formula; case; functional; remark; result
Zn2 cluster on Ti(0001); adsorption only, no surface reaction; RPBE; "the same calculation in r2SCAN+rVV10 missed its lab check; the slab's magnetism may be an artefact"; energy of the heaped or upright form less the flat-lying form 0.96 eV
one Br atom on free-standing monolayer h-BN with a four-atom hole (one B and its three neighbours); at the transition state for passing through; r²SCAN+rVV10; bonds of the sheet break open; "harmonic wavenumber of the guest with the sheet held still (highest mode) 321 cm-1; harmonic wavenumber of the guest with the sheet held still (2nd highest mode) 257 cm-1"
amorphous InGaZnO₄ with a low mass density of 5.53 g cm⁻³; O atom (neighbours Ga at 1.80 Å (which has 4 O), Zn at 1.88 Å (4 O), Zn at 1.95 Å (5 O)), pristine structure from quench run 5, 1 eV line broadening, absolute energy scale set by the measured peak of ZnO; r²SCAN with half a core hole; "not checked against measurements; a learned potential made the glass"; "peak cross-section of the O K-edge absorption (1st of 3 peaks) 1.05 Mb; peak cross-section of the O K-edge absorption (2nd of 3 peaks) 1.09 Mb; peak cross-section of the O K-edge absorption (3rd of 3 peaks) 1.06 Mb"
gas-phase insertion reaction of SiCl₂ with RuF₅ giving Ru(SiCl₂F)F₄; -; ωB97X-D3(BJ); a species has a lower, rearranged form; "Hirshfeld charge on the Ru in the product 0.75 e; Hirshfeld charge on the Si in the product 0.38 e"